Simulation summary

DFT-r2SCAN predicts that Ag at a Σ = 19 (116)[1-10] symmetric tilt GB in body-centred cubic Mo (replacing Mo at the most compressed boundary site, coverage of one solute atom per 0.61 nm²) (remark: this method missed its lab check) has an impurity segregation energy with respect to the substitutional position in bulk Mo (negative = attractive) of -0.73 eV.